Calculated properties

## Ca4CoO6 [R-3c]
r2SCAN meta-GGA results
remark: the magnetic order is undecided
maximum local magnetic moment: 0.87 μB
spontaneous magnetization: 0.09 T
FM stabilisation energy against the most favourable competing order: 0.0 meV per magnetic atom

## TiMnIr2 [Fm-3m]
r2SCAN meta-GGA results
volume: 14.5 Å3/atom